Calculated properties

orthorhombic WMoSe2Te2 (Pmn21, no. 31)
functional: PBE+D3(BJ)
K0: 48 GPa

orthorhombic Si3C2Ge (Imm2, no. 44)
functional: MACE-MPA-0 (machine-learned potential)
K0: 154 GPa

rhombohedral Ga4AlP2As3 (R3m, no. 160)
functional: PET-OMat-S+D3(BJ) (machine-learned potential)
K0: 73 GPa

tetragonal MgCdGe2P4 (I-4, no. 82)
functional: PBEsol+D3
K0: 75 GPa

ZnHg3Te4 (P-43m)
functional: GGA-PBEsol
K0: 44 GPa

TiMoN2 (P-3m1)
functional: PET-OMAD-S (machine-learned potential)
K0: 305 GPa

hexagonal In2TeSe (P63mc, no. 186)
functional: rev-vdW-DF2
K0: 23 GPa

In3Ga2AsSb4 (Cm)
functional: PET-MAD-S 1.6 (machine-learned potential)
K0: 46 GPa

tetragonal Ga4AlP5 (I-4m2, no. 119)
functional: PET-MAD-S 1.6 (machine-learned potential)
K0: 78 GPa

rhombohedral Mg2Cd2HgTe5 (R3m, no. 160)
functional: MACE-MPA-0 (machine-learned potential)
K0: 33 GPa

triclinic Al2Ga4P3As3 (P1, no. 1)
functional: PET-MAD-S 1.6 (machine-learned potential)
K0: 72 GPa

orthorhombic Ti2SiGe (Pmn21, no. 31)
functional: MACE-MPA-0 (machine-learned potential)
K0: 146 GPa

orthorhombic PdNiGeSi (Pmc21, no. 26)
functional: PET-OMat-S (machine-learned potential)
K0: 138 GPa

monoclinic ScInSi2O7 (C2, no. 5)
functional: SevenNet-0 (machine-learned potential)
K0: 150 GPa

orthorhombic Ti3CN2 (Immm, no. 71)
functional: MACE-MPA-0 (machine-learned potential)
K0: 285 GPa

InP
functional: PET-MAD-S 1.6+D3(BJ) (machine-learned potential)
K0: 67 GPa
experiment: bulk modulus 71 GPa (cubic)

monoclinic Co5Cu (Cm, no. 8)
functional: EAM (force field)
K0: 177 GPa

monoclinic Cd3MnZn2O6 (Cm, no. 8)
functional: PET-OMat-S (machine-learned potential)
K0: 104 GPa

rhombohedral MgZn4Te5 (R3m, no. 160)
functional: GGA-PBE
K0: 41 GPa

rhombohedral Cd2AlIn3O8 (R-3m, no. 166)
functional: MACE-MPA-0 (machine-learned potential)
K0: 133 GPa

hexagonal HfMoN2 (P-6m2, no. 187)
functional: GGA-PBEsol
K0: 263 GPa

orthorhombic Cs3Rb3Cl3IBr2 (Cmm2, no. 35)
functional: GGA-PBEsol
K0: 17 GPa

monoclinic Cd3HgSTe2Se (Cm, no. 8)
functional: PET-OMat-S+D3(BJ) (machine-learned potential)
K0: 42 GPa

h-WO3 (P6/mmm, no. 191)
functional: GGA-PBE
K0: 178 GPa
experiment: WO3 (P21/c): bulk modulus 27 GPa

tetragonal TiV2MoO10 (P4mm, no. 99)
functional: CHGNet 0.3.0 (machine-learned potential)
K0: 49 GPa

rhombohedral RuCoAl2 (R-3m, no. 166)
functional: MACE-MPA-0 (machine-learned potential)
K0: 195 GPa

monoclinic NaLiY2S4 (C2/m, no. 12)
functional: PET-OMat-S (machine-learned potential)
K0: 46 GPa

ZrMoTe8 (P422)
functional: GGA-PBE
K0: 33 GPa

LiSrCa3GaAs4 (Cm)
functional: PET-OMat-S (machine-learned potential)
K0: 40 GPa

tetragonal HfZr2N3 (I4/mmm, no. 139)
functional: PET-OMat-S (machine-learned potential)
K0: 240 GPa

orthorhombic HfTiNbN3 (Imm2, no. 44)
functional: PET-OMat-S (machine-learned potential)
K0: 267 GPa

cubic SrTiO3 (Pm-3m)
functional: GGA-PBEsol
K0: 186 GPa
experiment: bulk modulus 174 GPa (cubic perovskite, adiabatic)